HISS run on regular Si-O bond near the interface of HfO2/SiO2 on Si(001), 1.7 Å into the amorphous SiO2 from interface 1, the upper (001) face of Si against SiO2, total charge 0, reaction: among the atoms of Si-O + H2, a step that breaks Hf-H and H-H and forms O-H and Si-H (remark: one path at one site in one model; not checked against measurements) finished: E_IS − E(site⁰) − E(H2, gas) = -0.24 eV, E_FS relative to neutral site + H2(g) = 1.78 eV